At the PBEsol at r2SCAN's lattice level, a pair made of O-site C and Hf-site Sc (CO–ScHf) in monoclinic HfO₂ (charge +1, at a 3-fold site of O, C1 symmetry, local vibrational mode: the only one, mainly a stretch of O-C) (remark: its lab check passed, but had no case like this; the ground state's spin is unsure) shows a harmonic vibrational wavenumber of 1288 1/cm.
At the RPBE on r2SCAN geometries level, dissolved Os in cubic AuAl₂ (space group Fm3̄m, cubic) (Δμ_i ≤ 0 and vacancy E_f ≥ 0 as the only bounds on the rich limits, no limits from other compounds) (remark: the same calculation in r2SCAN missed its lab check) shows an activation energy for Al-vacancy-mediated diffusion at equilibrium under Au-rich conditions, referenced to the most stable site of 3.37 eV and an equilibrium activation energy Q for diffusion via Al vacancies in the Al-rich limit, measured from its lowest-energy site of 5.88 eV.
According to r2SCAN+rVV10, an isolated Ru adatom at the A step of stepped Ru(0001), the step having a square microfacet and Co in every third edge site (remark: the program warned about an electronic state; functionals disagree on its spin; the added element's arrangement is assumed) has a step-foot site energy referenced to the terrace of -1.079 eV.
At the HSE06 on r2SCAN geometries level, an O atom (bonded to 3 In and 1 Zn; to 4 In without the defect; 3.25 Å from the defect) at an O vacancy (charge 0; the missing O was bonded to 3 In; nearest metals In at 1.9 Å, In at 2.0 Å, In at 2.5 Å, Zn at 3.0 Å and Zn at 3.1 Å) in amorphous indium-zinc oxide (2:1 In:Zn) (remark: such values missed their lab check; a learned potential made the glass) shows a ¹⁷O quadrupolar coupling constant C_Q of 2.89 MHz.
According to rev-vdW-DF2//r2SCAN+rVV10, SiF₄ adsorbed at the hydroxylated (111) facet of bixbyite-structured In₂O₃ bearing 3.4 bridging OH groups per nm² (molecularly adsorbed at 0.56 per nm²) (remark: not checked against measurements) has an energy of adsorption, negative when adsorption is favorable of -1.26 eV.
According to optB86b-vdW on r2SCAN geometries, an interstitial vanadium atom in orthorhombic Ni₂Si (space group Pnma, orthorhombic) (remark: not checked against measurements; it pushes an atom of Ni off its site) has an E_sol(V) vs. bulk V of 3.29 eV.
At the r2SCAN meta-GGA level, a Ga atom (bonded to 5 O; 3.87 Å from the defect) at an O vacancy holding one H (charge +1; as H on metal; the missing O was bonded to 3 Ga; nearest metals Ga at 1.6 Å, Ga at 2.8 Å, Ga at 2.9 Å, In at 3.1 Å and Ga at 3.5 Å) in amorphous indium-gallium oxide (1:2 In:Ga) (remark: not checked against measurements; a learned potential made the glass; without the cell's charged background, about 0.2 eV higher per unit of positive charge; with the core hole its sign may differ) shows an initial-state contribution to the Ga 1s binding energy shift from the average over Ga atoms in the defect-free film of -0.04 eV and a change in the atom's initial-state Ga 1s binding energy on introducing the defect of 0.08 eV.
At the PBEsol on r2SCAN+rVV10 geometries level, a wurtzite Al₀.₆₇Sc₀.₃₃N(0001) capacitor with short-circuited Mo(110) electrodes (8 cation planes thick, ordered alloy with zigzag chains of the rarer cation, bcc Mo strained to fit the film, single domain, with In in place of all the outermost cations at its top interface) (remark: not checked against measurements; an interface reacted) shows a Φ_Bn(P↑) − Φ_Bn(P↓), averaged over both interfaces of -0.38 eV and an excess energy of the P↑ state over the P↓ state of -0.46 J/m^2.
At the DD-r2SCAN + one-dimensional multiphonon theory with HSE06 coupling level, a pair made of C-site N and a C vacancy defect (NC–VC) in 4H-SiC (hexagonal and quasi-cubic C sites, net spin 0 μB at charge +3 and 1 μB at charge +2, metastable configuration at charge +2) (remark: the pair isn't bound at some charges; the repulsion is overstated; such values missed their lab check badly, and real capture can be far faster) shows a direct MPE hole capture cross section at 300 K (initial charge +2) of 1.5e-21 cm².
According to PBEsol at r2SCAN's lattice, interstitial H next to interstitial H in zinc-blende GaP (space group F-43m) (charge 0, D2d symmetry) has a H–H bond length at the defect (64-site supercell, single k-point) of 0.779 Å.
At the RPBE//rev-vdW-DF2 level, SiH₂CH₃ on Co/Si-terminated CoSi(100) with 6.8 preadsorbed CH₃ per nm² (simulation cell of 1.17 nm² in the surface plane) (remark: the same calculation in rev-vdW-DF2 missed its lab check on clean surfaces; the layer rearranges into a higher form than its reference, and a lower one may exist) shows a formation energy w.r.t. CH₄(g) + SiH₄(g) + H₂(g) of 0.92 eV and an adsorption energy penalty vs. the clean surface (positive = weaker binding) of 1.16 eV.
According to r2SCAN+rVV10//rev-vdW-DF2, the conversion of 5 gaseous Ti(CH₃CH(CH₃)O)4 and 3 gaseous SiH₃N(CH₃)₂ into solid Ti₅Si₃, 20 gaseous CH₃C(CH₃)O, 3 gaseous CH₃NCH₂ and 16 gaseous H₂ (remark: this method missed its lab check, putting depositions too far uphill) has a reaction energy from total electronic energies of 36.97 eV, a reaction Gibbs energy at 200 °C with all gaseous species at partial pressures of 1 bar of 10.58 eV, a reaction Gibbs energy at 300 °C with all gaseous species at partial pressures of 1 bar of 5.96 eV and a reaction Gibbs energy at 400 °C with all gaseous species at partial pressures of 1 bar of 1.33 eV.
At the DD-RSH-CAM level, an interstitial Fe atom (Feᵢ) in HfZrO₄ (space group P2₁, monoclinic) (ordered phase of the alloy) (remark: this charge state isn't settled) shows a d_NN(Fe–O) at q = -1 of 1.98 Å and a d_NN(Fe–O) at q = -2 of 2.08 Å.
According to LAK on r2SCAN geometries, an O atom (bonded to 3 In and 2 Zn; 3.52 Å from the defect) at interstitial H (charge +1; as a hydroxyl; nearest metals Zn at 2.5 Å, Zn at 2.5 Å, Zn at 2.5 Å, In at 2.7 Å and In at 2.8 Å) in amorphous indium-zinc oxide (1:1 In:Zn) (remark: such values missed their lab check; a learned potential made the glass; includes a lasting rearrangement of the glass) has a ¹⁷O quadrupolar coupling constant C_Q of 1.06 MHz.
According to PBEsol ΔSCF on r2SCAN+rVV10 geometries, a Si atom (in C6H15O6Si; bonded to 3 O, and to O of the surface) of the adsorbed product of the step O-Si(OEt)3* + O3 → O-Si(OEt)2(OCHMe-OOOH)* (earlier: Si(OEt)4 binds at O-H and loses OEt as EtOH) on silanol-terminated SiO₂ (α-cristobalite, (101) face) with 4.9 single ≡Si–OH sites per nm² (coverage = 0.61/nm2) (remark: its lab check passed, but had no case like this; the product may have lower forms) has a Si 2p3/2 core ionization energy (relative to the vacuum level of the surface with no adsorbate, calibrated using one experimental peak) of 108.48 eV and a Si 2p3/2 binding energy shift relative to the substrate peak of 0.08 eV.
At the LAK on r2SCAN geometries level, an O atom (bonded to 3 Ga; 2.84 Å from the defect) at an O vacancy with two H 4.2 and 7.2 Å away (charge +2; as one H on metal and a hydroxyl; the missing O was bonded to 3 Ga; the metals nearest to the vacant site are Ga at 1.9 Å, Ga at 2.2 Å, Ga at 2.3 Å, Ga at 3.0 Å and Ga at 3.0 Å) in amorphous In-Ga oxide (In:Ga = 1:5) (remark: such values missed their lab check; a learned potential made the glass) shows a ¹⁷O quadrupolar coupling constant C_Q of 5.17 MHz.
At the r2SCAN meta-GGA level, BAs (space group F-43m) (in compression along [111], other stresses relaxed) shows a strain perpendicular to both the compression axis and [11̄0] at 12% axial shortening of 1.8 %, a strain perpendicular to both the compression axis and [11̄0] at 14% axial shortening of 2.3 %, a strain perpendicular to both the compression axis and [11̄0] at 16% axial shortening of 2.8 %, a strain perpendicular to both the compression axis and [11̄0] at 18% axial shortening of 3.4 %, a strain perpendicular to both the compression axis and [11̄0] at 20% axial shortening of 4.1 % and a strain perpendicular to both the compression axis and [11̄0] at 22% axial shortening of 4.9 %.
According to PBE0-D3(BJ)/SMD//B3LYP-D4, aqueous Si-Ge scission with F⁻ as the etching species (Si(OH)₃-Ge(SiH₃)₃ cluster for SiGe) (with 3 extra explicit water molecules and 1 M etchant, via an associative route) (remark: this method missed its lab check) has a Gibbs free energy change from the separated reactants to the product complex at 25 °C of -41.7 kJ/mol.
According to RPBE on r2SCAN geometries, Pd on Ti's site in Ti2N (space group P42/mnm) (remark: not checked against measurements) has a dissolution energy of Pd with elemental bulk Pd and Ti as reference states of 2.62 eV.
At the r2SCAN+rVV10 level, La,Y-codoped t-HfO₂ (P42/nmc) with 3.12% La and 3.12% Y on the cation sublattice and 1.56% of O sites vacant for charge compensation (no applied stress, one SQS realization with cell contents Hf₃₀LaYO₆₃) (remark: the tetragonal cell is distorted, and is tetragonal only on average) shows an ECN(La) of 7.9, a mean bond length around La of 2.483 Å, an ECN(Hf) of 6.6, a mean bond length around Hf of 2.132 Å, an ECN(Y) of 7.9 and a mean bond length around Y of 2.314 Å.
At the PBE0-D3(BJ)/SMD//B3LYP-D4 level, the hydrolysis of the Si–N linkage of the Si(NH₂)₂-NH moiety in a ring-shaped silicon nitride model cluster, Si(NH₂)₂NH(SiH₂NH)₃, in water with H₃O⁺ acting as the acid (with 3 extra explicit water molecules and 1 M etchant, via an associative route) (remark: this method missed its lab check) shows a Gibbs free energy of the reactant complex relative to the separated reactants at 25 °C of -24.5 kJ/mol, a relative Gibbs energy of TS1 (Si-O formation, 25 °C, separated reactants taken as zero) of 0.7 kJ/mol, a G(first intermediate, adduct) − G(separated reactants) at 25 °C of -14.5 kJ/mol, a free energy of the hydrogen-transfer transition state TS2 with respect to the isolated reactants at 25 °C of -14.8 kJ/mol, a Gibbs free energy of the second intermediate (adduct) relative to the separated reactants at 25 °C of -14.8 kJ/mol and a free energy of the third transition state (2 hydrogen transfers) relative to the isolated reactants at 25 °C of 1.0 kJ/mol.
According to r2SCAN ΔSCF on r2SCAN+rVV10 geometries, a surface Ti atom (bonded to 5 N, and to C of the adsorbate; level with the adsorbate-free surface's top heavy atom; one of 2 alike) beside reacted NiCp2 (split into C5H5Ni (on N) and C5H5 (on Ti)) on bare TiN(100) (coverage 0.86 per nm²) (remark: its lab check passed, but had no case like this; its calibration, in a metal, may not carry over; other products may be lower) has a Ti 2p3/2 binding energy (referenced to the Fermi level, calibrated to one measured line) of 454.95 eV.
At the r2SCAN on HSE06 geometries level, Ti-site Mn (MnTi) in tetragonal SrTiO₃ (charge -1, spin 2, about C1 symmetry, nucleus: O with 1 Ti at 1.93 Å, 1 Mn at 1.94 Å and 4 Sr at 2.71 to 2.79 Å, 1.94 Å from the atom with the most spin) (remark: some of the distortion may be the host's own; in a test radical the isotropic part was over 25% off the all-electron value) shows a ¹⁷O Fermi contact term of -1.11 MHz and an anisotropic part b of the ¹⁷O hyperfine interaction (A∥ = a_iso + 2b) of 1.45 MHz.
At the r2SCAN meta-GGA level, cleavage on the (10-10) plane of Re (space group P63/mmc) (remark: this method missed its lab check; in r2SCAN the structure is unstable, or nearly so, even before it's strained; leaves out plastic flow and lattice trapping) shows a Griffith K_Ic for the least tough crack-front direction of 1.77 MPa m^0.5 and a mode I critical stress intensity factor from the Griffith criterion, maximized over crack-front directions of 1.81 MPa m^0.5.